Computed values

When Y6AsPTe4 (P2/m) (1 + 1 superlattice) is calculated with MACE-MPA-0 (machine-learned potential), the volume is 27 Å³/atom.
We ran GGA-PBEsol on GeZrO3 (R3m, rhombohedral) and found that its energy of formation is -2.5 eV/atom.
When Ag3Au3Sn2 (Pmm2, orthorhombic) (1/1 superlattice) is calculated with r2SCAN meta-GGA, the energy of formation is 0.0 eV/atom.
We ran r2SCAN meta-GGA on Hf3Zr3GeBi2 (P-6, hexagonal) (1/1 superlattice) and found that its volume is 22 Å³/atom.
When Sr4BiSbBr2 (P21/m, monoclinic) (2/2 superlattice) is calculated with HSE06 hybrid DFT, the calculated band gap is 1.3 eV.
When OsRuAl4 (P21/c, monoclinic) (2/2 superlattice) is calculated with GGA-PBEsol, the shear modulus (Hill average) is 87.78 GPa, the Young's modulus (Hill average) is 227.0 GPa, the Poisson's ratio (Hill average) is 0.293, the longitudinal speed of sound in a polycrystal is 6.132 km/s, the transverse speed of sound in a polycrystal is 3.319 km/s and the elastic Debye temperature is 459.0 K.
When TiZnGa (P63/mmc, hexagonal) is calculated with PET-MAD-S 1.6 (machine-learned potential), the shear modulus (Hill average) is 63.85 GPa, the Young's modulus (Hill average) is 158.2 GPa, the elastic constant C11 is 199.2 GPa, the elastic constant C12 is 60.77 GPa, the elastic constant C13 is 66.99 GPa and the elastic constant C33 is 134.2 GPa.
We ran SCAN on ordered Ti0.75Hf0.25 (P63/mmc, hexagonal) and found that its density of states within about 0.4 eV of the Fermi level is 1.139 states/eV per atom.
We ran SCAN on Ga6N3P2As (Pm, monoclinic) and found that its density of states within about 0.4 eV of the Fermi level is 0.026 states/eV per atom.
When Cd2Hg2SeTe3 (P3m1, trigonal) (2/2 superlattice) is calculated with SevenNet-l3i5+D3(BJ) (machine-learned potential), the bulk modulus is 39 GPa.
We ran r2SCAN meta-GGA on ScNbC2 (P63/mmc, hexagonal) and found that its energy of formation is -0.7 eV/atom.
We ran HSE06 hybrid DFT on Rh2PtTi2Al2 (P21/m, monoclinic) (2/2 superlattice) and found that its volume is 15 Å³/atom.
We ran PET-OMat-S (machine-learned potential) on LaYRh2In4 (Amm2, orthorhombic) (1/1 superlattice) and found that its volume is 23 Å³/atom.
When CsAgCdSe2 (I-4m2, tetragonal) is calculated with HSE06 hybrid DFT, the energy of formation is -0.8 eV/atom.
When NaCdInS3 (Cm) is calculated with HSE06 hybrid DFT, the density is 3.615 g/cm³, the mean distance to the nearest neighbour is 2.501 Å, the lattice constant a is 14.05 Å, the lattice constant b is 4.099 Å, the lattice constant c is 6.143 Å and the β of the conventional cell is 115.9 °.
We ran GGA-PBEsol on VCr2 (Fd-3m, cubic) and found that its reflectance at 589 nm is 67.34 % and its extinction coefficient at 193 nm is 2.454.